First-principles data

With LAK, we obtain for Al1 As1 Ga1 Sb1 in Cm a theoretical direct band gap of 0.535 eV. With SevenNet-0+D3(BJ) (machine-learned potential), we obtain for Hf1 O8 Zr3 in I$\bar{4}$2m (+0.5% uniaxial strain parallel to [001]) an atomic volume of 11 Å^3/atom.